DFT results

When Sb4Te3 (R-3m) is calculated with r2SCAN+rVV10, the vibrational Helmholtz energy A_vib at 50 K is 16 meV per atom, the vibrational Helmholtz energy A_vib at 100 K is 7 meV per atom, the vibrational Helmholtz energy A_vib at 200 K is -25 meV per atom, the vibrational Helmholtz energy A_vib at 298 K is -68 meV per atom, the vibrational Helmholtz energy A_vib at 600 K is -247 meV per atom and the vibrational Helmholtz energy A_vib at 1000 K is -544 meV per atom.
When tetragonal TlSe (I4/mcm) is calculated with r2SCAN + SOC (remark: The undoped crystal's own electrons and holes change the coefficient by 10 μV/K or more up to 10¹⁸ per cm³ at 300 K, up to 10¹⁹ at 600 K and up to 10²⁰ at 900 K, and the second set's often at heavier doping and lower temperature too. Those values, of which some even have their sign reversed, hang on the gap, and on giving electrons and holes the same relaxation time. r2SCAN usually makes a gap too narrow. HSE06 gives these bands a gap of 0.44 eV), the intrinsic σ/τ along the a axis at 300 K is 0.14 ×10¹⁸ per Ω m s, the intrinsic σ/τ along the a axis at 600 K is 1.3 ×10¹⁸ per Ω m s, the intrinsic σ/τ along the a axis at 900 K is 3.3 ×10¹⁸ per Ω m s, the σ_c/τ (undoped, 300 K) is 0.14 ×10¹⁸ per Ω m s, the σ_c/τ (undoped, 600 K) is 1.3 ×10¹⁸ per Ω m s and the σ_c/τ (undoped, 900 K) is 3.5 ×10¹⁸ per Ω m s.
When TiGeO3 (I4/m) is calculated with r2SCAN+U+rVV10 (remark: has imaginary modes), the min. phonon freq. (imag. as negative) is -177 cm^-1, the upper limit of the phonon spectrum is 859 cm^-1 and the zone-center wavenumber ν_LO of the highest longitudinal mode is 841 cm^-1.
When p-type conduction in HgO (P3221) is calculated with HSE06 + SOC, the Seebeck coefficient S at T = 300 K and doping concentration 1e+18 cm⁻³ is 676 μV/K, the Seebeck coefficient S at T = 300 K and doping concentration 1e+19 cm⁻³ is 479 μV/K, the Seebeck coefficient S at T = 300 K and doping concentration 1e+20 cm⁻³ is 287 μV/K and the Seebeck coefficient S at T = 300 K and doping concentration 1e+21 cm⁻³ is 130 μV/K.
We ran HSE06 + SOC on electrons in TiGeO4 (Cmmm) and found that its Seebeck coefficient S at T = 600 K and doping concentration 1e+18 cm⁻³ is -535 μV/K, its Seebeck coefficient S at T = 600 K and doping concentration 1e+19 cm⁻³ is -339 μV/K, its Seebeck coefficient S at T = 600 K and doping concentration 1e+20 cm⁻³ is -160 μV/K and its Seebeck coefficient S at T = 600 K and doping concentration 1e+21 cm⁻³ is -63 μV/K.
We ran r2SCAN on hydroxylborite (Mg3BO6H3) and found that its upper limit of the phonon spectrum is 3806 cm^-1, its zone-center wavenumber ν_LO of the highest longitudinal mode is 3806 cm^-1, its average phonon frequency ⟨ω⟩ is 739 cm^-1, its Debye temperature from the mean phonon frequency is 1417 K, its widest phononic band gap is 2455 cm^-1 and its ZPVE is 137.4 meV per atom.
We ran r2SCAN on NbO5P (Pna21) and found that its C11 is 202 GPa, its C12 is 43.7 GPa, its C13 is 14.8 GPa, its C22 is 113 GPa, its C23 is 3.7 GPa and its C33 is 105 GPa.
When MoWTeSe3 (P-6m2) is calculated with r2SCAN and r2SCAN+rVV10, the ε(0) is 13.8.
When alpha-MoNiO4 is calculated with r2SCAN+U, the Ni root mean square displacement (1D RMSD) at 298 K is 0.069 angstrom, the Mo root mean square displacement (1D RMSD) at 298 K is 0.063 angstrom and the O root mean square displacement (1D RMSD) at 298 K is 0.089 angstrom.
When p-type conduction in Y2BaSi2O7F2 (P-1) is calculated with HSE06 + SOC (remark: The holes are so heavy that they may hop rather than move in bands, which the calculation assumes), the Seebeck coefficient S at T = 600 K and doping concentration 1e+18 cm⁻³ is 735 μV/K, the Seebeck coefficient S at T = 600 K and doping concentration 1e+19 cm⁻³ is 536 μV/K, the Seebeck coefficient S at T = 600 K and doping concentration 1e+20 cm⁻³ is 337 μV/K and the Seebeck coefficient S at T = 600 K and doping concentration 1e+21 cm⁻³ is 131 μV/K.
When BaPTe3 (P21/c) is calculated with r2SCAN and r2SCAN+rVV10, the ε_inf is 8.36, the ionic dielectric constant ε_ion is 3.30, the refractive index n is 2.89, the optical anisotropy Δn is 0.123, the R (below E_g) is 0.236 and the electronic part of the polarisability (α_el) is 29.7 Å³ per formula unit.
When p-type conduction in α-Zr2N2S is calculated with HSE06 + SOC, the maximum power factor divided by relaxation time at 300 K is 2.8 ×10¹⁰ W/(m K² s), the maximum power factor divided by relaxation time at 600 K is 8.8 ×10¹⁰ W/(m K² s) and the maximum power factor divided by relaxation time at 900 K is 19 ×10¹⁰ W/(m K² s).
When electron transport in AlGaBaO4 (C2) is calculated with HSE06 + SOC, the Seebeck coefficient S at T = 600 K and doping concentration 1e+18 cm⁻³ is -472 μV/K, the Seebeck coefficient S at T = 600 K and doping concentration 1e+19 cm⁻³ is -277 μV/K and the Seebeck coefficient S at T = 600 K and doping concentration 1e+20 cm⁻³ is -109 μV/K.
When holes in KZn4P3 (R-3m) is calculated with HSE06 + SOC, the Seebeck coefficient S at T = 300 K and doping concentration 1e+18 cm⁻³ is 497 μV/K, the Seebeck coefficient S at T = 300 K and doping concentration 1e+19 cm⁻³ is 305 μV/K, the Seebeck coefficient S at T = 300 K and doping concentration 1e+20 cm⁻³ is 136 μV/K and the Seebeck coefficient S at T = 300 K and doping concentration 1e+21 cm⁻³ is 19 μV/K.
When AlGa2Te3 (C2/m) is calculated with HSE06, the ε_inf is 7.84, the refractive index n is 2.80, the optical anisotropy Δn is 0.336, the R (below E_g) is 0.224 and the electronic part of the polarisability (α_el) is 30.7 Å³ per formula unit.
We ran HSE06 on PdPtS2 (Pmmm) and found that its ε_inf is 11.0, its refractive index n is 3.32, its optical anisotropy Δn is 0.779, its R (below E_g) is 0.288 and its electronic part of the polarisability (α_el) is 13.8 Å³ per formula unit.
We ran r2SCAN + SOC on electron transport in Mg4TeSe2S (P-4m2) and found that its Seebeck coefficient S at T = 600 K and doping concentration 1e+18 cm⁻³ is -402 μV/K, its Seebeck coefficient S at T = 600 K and doping concentration 1e+19 cm⁻³ is -213 μV/K and its Seebeck coefficient S at T = 600 K and doping concentration 1e+20 cm⁻³ is -79 μV/K.
Experimentally, Cr2Ca3Si3O12 (Ia-3d) has a refractive index of 1.86 (garnet (uvarovite), at 589 nm, pure synthetic). We ran r2SCAN+U and HSE06 on Cr2Ca3Si3O12 (Ia-3d) and found that its ε_inf is 3.38, its ionic dielectric constant ε_ion is 5.40, its refractive index n is 1.84, its optical anisotropy Δn is 0.000, its R (below E_g) is 0.087 and its electronic part of the polarisability (α_el) is 22.9 Å³ per formula unit.
When Lu2SiO5 (P21/c) (at 300 K) is calculated with r2SCAN, the frequency below which phonons contribute 50% of κ_L in 100 nm grains is 59 cm^-1 and the frequency below which phonons contribute 90% of κ_L in 100 nm grains is 224 cm^-1.
We ran r2SCAN on SmRhSn (P-62m) and found that its average linear thermal expansion coefficient at 100 K is 9.1 ×10⁻⁶ K⁻¹, its average linear thermal expansion coefficient at 200 K is 10.9 ×10⁻⁶ K⁻¹, its average linear thermal expansion coefficient at 300 K is 11.3 ×10⁻⁶ K⁻¹, its average linear thermal expansion coefficient at 400 K is 11.5 ×10⁻⁶ K⁻¹, its average linear thermal expansion coefficient at 500 K is 11.6 ×10⁻⁶ K⁻¹ and its average linear thermal expansion coefficient at 700 K is 11.7 ×10⁻⁶ K⁻¹.
We ran HSE06 + SOC on p-type conduction in BaSrO4 (C2/m) and found that its Seebeck coefficient S at T = 900 K and doping concentration 1e+18 cm⁻³ is 871 μV/K, its Seebeck coefficient S at T = 900 K and doping concentration 1e+19 cm⁻³ is 673 μV/K, its Seebeck coefficient S at T = 900 K and doping concentration 1e+20 cm⁻³ is 475 μV/K and its Seebeck coefficient S at T = 900 K and doping concentration 1e+21 cm⁻³ is 284 μV/K.
We ran HSE06 + SOC on p-type conduction in Al4BaSb2O12 (I4/m) and found that its Seebeck coefficient S at T = 600 K and doping concentration 1e+18 cm⁻³ is 668 μV/K, its Seebeck coefficient S at T = 600 K and doping concentration 1e+19 cm⁻³ is 470 μV/K, its Seebeck coefficient S at T = 600 K and doping concentration 1e+20 cm⁻³ is 274 μV/K and its Seebeck coefficient S at T = 600 K and doping concentration 1e+21 cm⁻³ is 90 μV/K.
We ran HSE06 + SOC on p-type conduction in Bi2Se2S (Immm) and found that its maximum power factor divided by relaxation time at 300 K is 22 ×10¹⁰ W/(m K² s), its maximum power factor divided by relaxation time at 600 K is 54 ×10¹⁰ W/(m K² s) and its maximum power factor divided by relaxation time at 900 K is 77 ×10¹⁰ W/(m K² s).
We ran r2SCAN on AuAsOS (P21) and found that its C11 is 38.6 GPa, its C12 is 12.3 GPa, its C13 is 6.6 GPa, its C22 is 24.6 GPa, its C23 is 8.3 GPa and its C33 is 35.8 GPa.